DFT results

Compound; Space group; System; Method; Theoretical largest spacing between adjacent energy levels near the Fermi level [eV]; Theoretical energy gap between occupied and unoccupied states [eV]; net magnetic moment of the simulation cell (spin only) [μ_B]; Largest atomic spin magnetic moment [μ_B]
Cs3CdBr5; I4/mcm; Ga substituting for Cd, 1 in 4; hybrid DFT (HSE06); 2.293; 1.111; 1; 0.323